{"formula": "HfTa3Si2", "sg": "#42", "xc": "r²SCAN", "electronic DOS in a window of about ±0.4 eV centered on the Fermi energy [states/eV per atom]": 0.519}
{"formula": "LaLuV2O8", "sg": "#119", "xc": "PBEsol", "bulk modulus B [GPa]": 128}
{"formula": "Nb2Co", "sg": "I4/mcm", "case": "-1.5% biaxial strain in the (110) plane", "xc": "PET-OMAD-S (machine-learned potential)", "remark": "without LO-TO splitting", "highest Γ-point phonon frequency [1/cm]": 287}
{"formula": "NiAs-type titanium monosulphide", "case": "-0.8% biaxial strain in the (10-10) plane", "xc": "r²SCAN", "remark": "doubtful: the average over energy may be far from the value at the Fermi level itself, and can even change the other way", "electronic DOS in a window of about ±0.2 eV centered on the Fermi energy [states/eV per atom]": 0.626}
{"formula": "YNi2GeSb", "sg": "#107", "xc": "r²SCAN", "lowest optical-branch frequency at the BZ center (negative for an imaginary mode) [1/cm]": 34.78}
{"formula": "Nb2Mo3", "sg": "#166", "xc": "r²SCAN+D3(BJ)", "electronic DOS in a window of about ±0.2 eV centered on the Fermi energy [states/eV per atom]": 0.533}
{"formula": "Mg2LiInS4", "sg": "#121", "xc": "HSE06", "calculated energy band gap [eV]": 3.8}
{"formula": "rubidium hexafluoroplatinate(IV)", "sg": "#225", "xc": "r²SCAN", "remark": "without LO-TO splitting", "highest Γ-point phonon frequency [1/cm]": 586}